Relaxed structures from a DFT study of B on Al's site in InAlP2 (P-4m2)

They can include metastable forms and reference structures, such as a clean host or a free molecule. Learned potentials proposed many of the starting structures, and made any amorphous part.

A periodic cell (Al11BIn12P24), relaxed in r2SCAN with forces of up to 0.15 eV/Å left:
48
Lattice="-4.0164 -8.0328 -5.6938 4.0164 -8.0328 5.6938 -8.0328 4.0164 5.6938" pbc="T T T"
P -3.763 -6.02 -3.977
Al -5.932 -6.01 -2.811
B -2.014 -6.025 -2.846
P -2.02 -7.776 -1.726
P -2.013 -4.272 -1.721
P -6.029 -8.041 -1.561
P -1.976 -12.015 -1.531
P -6.051 -3.989 -1.521
In -3.978 -7.986 -0.061
In -0.05 -7.988 -0.053
In -3.978 -4.059 -0.054
In -0.042 -4.066 -0.054
In -4.003 -12.043 -0.002
In 0.044 -12.078 0.061
In -11.998 -3.977 0.053
In -8.077 -3.969 0.054
P -3.988 -10.003 1.511
P -0.005 -10.004 1.537
P -8.043 -6.022 1.542
P -4.073 -2.043 1.525
P -0.036 -2.038 1.523
P -4.025 -6.025 1.554
P -0.011 -6.03 1.573
P -8.305 -2.006 1.713
Al -6.004 -10.022 2.823
Al -10.055 -5.952 2.822
Al -6.037 -6.026 2.845
Al -6.125 -2.024 2.844
Al -2.05 -2.018 2.833
Al -2.004 -10.029 2.853
Al -2.03 -6.038 2.872
Al 2.014 -6.024 2.864
P -6.01 -12.035 4.121
P -6.023 -8.031 4.139
P -6.036 -4.023 4.14
P -2.014 -4.018 4.148
P -6.026 -0.008 4.125
P 2.04 -8.063 4.168
P -2.033 -8.047 4.188
In 0.012 -8.038 5.701
In -4.026 -4.016 5.698
In -4.024 -0.004 5.689
In -4.06 -8.074 5.754
P -3.988 -6.027 7.249
P 0.078 -6.02 7.25
P -4.017 -2.005 7.247
Al -6.007 -6.095 8.525
Al -1.963 -6.023 8.538

A periodic cell (Al11BIn12P24, charge +2), relaxed in r2SCAN with forces of up to 0.12 eV/Å left:
48
Lattice="-4.0164 -8.0328 -5.6938 4.0164 -8.0328 5.6938 -8.0328 4.0164 5.6938" pbc="T T T"
P -3.626 -6.421 -3.607
Al -5.969 -6.045 -2.702
P -2.454 -7.626 -2.134
P -1.961 -4.21 -1.687
P -2.087 -11.959 -1.605
P -6.08 -8.09 -1.522
P -6.039 -4.005 -1.487
In -3.955 -4.041 -0.052
In -4.047 -7.966 -0.036
In -11.966 -4.045 -0.005
In -8.063 -3.941 0.072
P -3.974 -9.997 1.508
P -8.05 -6.001 1.542
P -0.095 -2.089 1.463
P -4.061 -2.047 1.533
P 0.016 -10.165 1.648
P -4.018 -6.007 1.553
P -0.031 -6.004 1.607
P -8.214 -1.944 1.685
Al -10.122 -5.941 2.668
Al -6.004 -10.039 2.798
Al -6.038 -6.027 2.81
Al -6.093 -1.983 2.842
Al -2.064 -2.041 2.838
B -9.86 -1.817 2.827
Al -2.048 -10.059 2.902
Al -2.058 -6.056 2.902
Al 2.024 -6.019 2.872
P -5.97 -12.028 4.117
P -5.955 -8.039 4.111
P -6.076 -4.024 4.121
P -6.006 0.01 4.124
P -2.001 -8.059 4.184
P 2.04 -8.041 4.173
P -2.024 -4.031 4.153
In -8.029 -7.753 5.419
In -8.035 -0.081 5.612
In 0.025 -8.044 5.724
In -4.018 -3.995 5.7
In -0.023 -4.013 5.724
In -4.052 0.003 5.716
In -4 -8.028 5.757
In -7.72 -4.05 5.98
P -3.951 -5.997 7.248
P 0.122 -6.022 7.255
P -4.03 -1.993 7.257
Al -1.922 -6.012 8.537
Al -5.908 -6.09 8.58

A periodic cell (Al23BIn24P48), relaxed in r2SCAN:
96
Lattice="0 8.0328 11.3876 8.0328 -12.0491 0 8.0328 12.0491 0" pbc="T T T"
In 4.015 -4.008 0.005
In 8.036 -4.019 0
In 12.049 -4.019 0.002
In 8.023 0.008 0.002
In 12.058 0.011 0.001
In 0.052 0.057 0.043
In 3.971 0.06 0.046
In 8.03 4.015 0.015
In 12.058 4.012 0.017
In 8.037 8.041 0.003
In 8.088 -8.082 0.057
In 3.97 3.963 0.056
P 8.034 -6.035 1.546
P 4.02 -1.989 1.544
P 8.032 -2.011 1.549
P 12.054 -2.007 1.547
P 4.018 6.012 1.548
P 8.031 10.061 1.542
P 7.979 2.01 1.57
P 12.108 2.007 1.573
P 8.032 6.033 1.558
P 12.053 6.032 1.558
P 8.294 -10.042 1.706
P 3.757 2.009 1.71
Al 10.04 -6.137 2.83
Al 6.023 -2.005 2.846
Al 10.043 -2.047 2.842
Al 10.041 2.015 2.847
Al 6.028 10.043 2.845
Al 10.041 10.157 2.823
Al 6.031 -6.021 2.85
B 2.007 2.008 2.852
Al 5.925 2.01 2.868
Al 14.158 2.011 2.871
Al 6.021 6.026 2.851
Al 10.041 6.073 2.853
P 2.012 0.263 3.989
P 2.012 3.75 3.998
P 10.043 -4.093 4.122
P 6.028 -4.012 4.142
P 6.02 0 4.143
P 10.042 -0.016 4.127
P 14.063 -0.001 4.144
P 6.021 4.019 4.148
P 10.043 4.043 4.143
P 14.065 4.022 4.148
P 6.029 8.036 4.144
P 10.045 8.12 4.13
In 3.972 0.052 5.641
In 0.043 3.955 5.648
In 3.977 3.961 5.648
In 8.08 12.099 5.637
In 8.044 -4.029 5.687
In 8.036 0.005 5.687
In 12.047 0.004 5.687
In 8.031 4.028 5.702
In 12.055 4.023 5.703
In 4.011 8.021 5.686
In 8.042 8.053 5.692
In 12.048 8.053 5.694
P 8.05 -6.063 7.204
P 8.03 -2.012 7.231
P 8.034 2.01 7.244
P 12.05 2.007 7.247
P 4.002 5.989 7.208
P 8.026 6.046 7.249
P 12.058 6.043 7.249
P 4.022 10.037 7.23
P 8.048 10.082 7.214
P 12.037 10.083 7.216
P 4.022 2.001 7.268
P 8.027 14.043 7.266
Al 6.019 -1.993 8.534
Al 10.042 -2.009 8.525
Al 10.04 2.01 8.541
Al 2.007 6.018 8.524
Al 6.002 6.027 8.542
Al 10.041 6.038 8.544
Al 14.082 6.029 8.539
Al 6.03 10.057 8.533
Al 10.042 10.053 8.535
Al 6.038 1.994 8.562
Al 6.011 14.044 8.566
Al 10.04 14.051 8.557
P 10.046 -0.005 9.826
P 2.011 4.02 9.835
P 6.024 4.016 9.84
P 10.044 4.022 9.832
P 14.06 4.019 9.84
P 2.014 8.032 9.816
P 10.04 8.047 9.841
P 6.059 -0.017 9.881
P 5.993 8.054 9.851
P 14.092 8.053 9.854
P 5.996 12.031 9.88
P 10.045 12.043 9.855

A periodic cell (Al11BIn12P24), relaxed in HSE06:
48
Lattice="-4.0164 -8.0328 -5.6938 4.0164 -8.0328 5.6938 -8.0328 4.0164 5.6938" pbc="T T T"
P -3.76 -6.02 -3.982
Al -2.027 -9.965 -2.871
Al -5.928 -6.009 -2.811
B -2.012 -6.025 -2.846
P -2.016 -7.776 -1.722
P -2.017 -4.272 -1.716
P -6.027 -8.041 -1.558
P -1.969 -12.01 -1.527
P -6.052 -3.989 -1.515
In -3.973 -7.987 -0.065
In -0.055 -7.984 -0.053
In -3.976 -4.056 -0.056
In -0.049 -4.07 -0.059
In -3.997 -12.043 -0.003
In 0.043 -12.082 0.065
In -12.002 -3.974 0.057
In -8.079 -3.966 0.055
P -3.99 -10.002 1.506
P -0.009 -10.003 1.526
P -8.045 -6.02 1.541
P -4.023 -6.026 1.546
P -4.075 -2.042 1.52
P -0.035 -2.043 1.51
P -0.006 -6.027 1.569
P -8.303 -2.007 1.708
Al -6.005 -10.026 2.827
Al -6.035 -6.025 2.845
Al -6.125 -2.022 2.846
Al -2.047 -2.018 2.828
Al -2.005 -10.029 2.853
Al -2.027 -6.04 2.871
Al 2.014 -6.025 2.873
P -6.017 -12.04 4.13
P -6.027 -8.031 4.144
P -6.039 -4.021 4.147
P -2.008 -4.017 4.149
P -6.028 -0.006 4.134
P 2.046 -8.071 4.17
P -2.036 -8.049 4.197
In 0.016 -8.039 5.7
In -4.021 -4.015 5.696
In -4.021 -0.002 5.689
In -4.065 -8.076 5.757
P -3.992 -6.025 7.246
P 0.08 -6.021 7.245
P -4.019 -2.005 7.245
Al -6.013 -6.1 8.523
Al -1.962 -6.024 8.535

A periodic cell (Al11BIn12P24, charge +2), relaxed in HSE06 with forces of up to 0.11 eV/Å left:
48
Lattice="-4.0164 -8.0328 -5.6938 4.0164 -8.0328 5.6938 -8.0328 4.0164 5.6938" pbc="T T T"
P -3.632 -6.439 -3.61
Al -5.967 -6.042 -2.693
P -2.47 -7.634 -2.136
P -1.968 -4.219 -1.688
P -2.098 -11.956 -1.605
P -6.074 -8.09 -1.518
P -6.045 -3.996 -1.484
In -3.959 -4.045 -0.06
In -4.048 -7.955 -0.032
In -11.968 -4.051 -0.003
In -8.071 -3.941 0.07
P -3.981 -9.991 1.495
P -8.037 -6.001 1.534
P -4.068 -2.057 1.521
P -0.096 -2.087 1.468
P -4.019 -5.998 1.552
P -0.027 -5.986 1.608
P 0.017 -10.168 1.65
P -8.222 -1.951 1.681
Al -10.114 -5.941 2.659
Al -6.006 -10.049 2.795
Al -6.032 -6.028 2.821
Al -6.097 -1.975 2.839
Al -2.073 -2.039 2.834
B -9.869 -1.827 2.825
Al -2.055 -10.051 2.897
Al -2.058 -6.065 2.904
Al 2.029 -6.02 2.877
P -5.978 -12.032 4.124
P -5.941 -8.049 4.113
P -6.073 -4.015 4.124
P -2.014 -4.033 4.147
P -6.007 0.014 4.133
P -2.001 -8.063 4.201
P 2.042 -8.044 4.178
In -8.027 -7.717 5.393
In -8.044 -0.07 5.606
In 0.029 -8.045 5.729
In -4.009 -3.997 5.691
In -0.025 -4.016 5.729
In -4.05 -0.001 5.716
In -4 -8.03 5.768
In -7.688 -4.043 6.006
P -3.951 -5.99 7.243
P -4.031 -2.003 7.249
P 0.127 -6.026 7.257
Al -1.922 -6.012 8.535
Al -5.904 -6.095 8.583

A periodic cell (Al11BIn12P24), relaxed in DD-RSH-CAM:
48
Lattice="-4.0164 -8.0328 -5.6938 4.0164 -8.0328 5.6938 -8.0328 4.0164 5.6938" pbc="T T T"
P -3.76 -6.02 -3.978
Al -2.027 -9.963 -2.87
Al -5.926 -6.009 -2.811
B -2.012 -6.025 -2.845
P -2.016 -7.775 -1.725
P -2.016 -4.273 -1.72
P -6.027 -8.041 -1.564
P -1.969 -12.009 -1.534
P -6.051 -3.989 -1.52
In -3.973 -7.987 -0.065
In -0.055 -7.984 -0.052
In -3.976 -4.055 -0.055
In -0.049 -4.069 -0.058
In -3.997 -12.044 -0.004
In 0.042 -12.082 0.064
In -12.003 -3.974 0.056
In -8.079 -3.966 0.054
P -3.99 -10.003 1.512
P -0.008 -10.003 1.532
P -8.046 -6.02 1.546
P -4.077 -2.042 1.526
P -0.035 -2.042 1.516
P -4.024 -6.026 1.552
P -0.006 -6.027 1.576
P -8.304 -2.007 1.711
Al -6.005 -10.026 2.827
Al -6.035 -6.024 2.845
Al -6.128 -2.022 2.846
Al -2.048 -2.017 2.828
Al -2.005 -10.029 2.853
Al -2.027 -6.04 2.871
Al 2.014 -6.025 2.874
P -6.017 -12.04 4.124
P -6.028 -8.03 4.138
P -6.039 -4.021 4.142
P -2.008 -4.016 4.143
P -6.028 -0.006 4.128
P 2.046 -8.072 4.163
P -2.036 -8.048 4.191
In 0.017 -8.039 5.699
In -4.021 -4.015 5.696
In -4.021 -0.002 5.689
In -4.064 -8.075 5.756
P -3.991 -6.025 7.252
P 0.082 -6.022 7.251
P -4.02 -2.005 7.252
Al -6.013 -6.102 8.523
Al -1.961 -6.024 8.535

A periodic cell (Al11BIn12P24, charge +2), relaxed in DD-RSH-CAM:
48
Lattice="-4.0164 -8.0328 -5.6938 4.0164 -8.0328 5.6938 -8.0328 4.0164 5.6938" pbc="T T T"
P -3.628 -6.434 -3.607
Al -5.962 -6.042 -2.694
P -2.463 -7.63 -2.138
P -1.967 -4.216 -1.692
P -2.099 -11.954 -1.61
P -6.071 -8.091 -1.523
P -6.044 -3.996 -1.491
In -3.958 -4.045 -0.06
In -4.042 -7.956 -0.032
In -11.969 -4.046 -0.004
In -8.071 -3.941 0.069
P -3.981 -9.991 1.501
P -8.037 -6 1.541
P -4.07 -2.058 1.527
P -0.097 -2.085 1.473
P -4.02 -5.998 1.558
P -0.028 -5.986 1.615
P 0.016 -10.175 1.657
P -8.219 -1.95 1.683
Al -10.114 -5.938 2.661
Al -6.007 -10.049 2.796
Al -6.032 -6.029 2.823
Al -6.098 -1.974 2.84
Al -2.074 -2.039 2.834
B -9.864 -1.823 2.825
Al -2.055 -10.051 2.896
Al -2.058 -6.066 2.905
Al 2.028 -6.019 2.878
P -5.978 -12.032 4.117
P -5.94 -8.051 4.108
P -6.081 -4.015 4.118
P -2.014 -4.034 4.14
P -6.005 0.015 4.126
P -2 -8.063 4.195
P 2.041 -8.045 4.171
In -8.027 -7.736 5.401
In -8.042 -0.071 5.607
In 0.03 -8.045 5.729
In -4.012 -3.996 5.687
In -0.025 -4.016 5.729
In -4.049 -0.001 5.717
In -3.999 -8.028 5.767
In -7.711 -4.047 5.997
P -3.949 -5.988 7.248
P 0.13 -6.026 7.263
P -4.032 -2.004 7.255
Al -1.92 -6.012 8.534
Al -5.904 -6.095 8.582
